Calculated properties

SevenNet-0 (machine-learned potential) gives SbPO5 (#129) a C44 of 61.03 GPa, a Γ-point frequency of the computational cell's topmost phonon branch of 1058 cm⁻¹, a VRH Poisson's ratio of 0.265, an isotropic aggregate V_P of 7.372 km s⁻¹, a transverse acoustic velocity v_T in polycrystalline form of 4.168 km s⁻¹ and a Debye temperature from elastic constants of 604.7 K.
DFT (r2SCAN) predicts that VCrB2 (vanadium chromium boride) (#38) (under 10 GPa pressure) (remark: without LO-TO splitting) has a highest phonon wavenumber at q = 0 (without LO–TO splitting) of 844 cm⁻¹.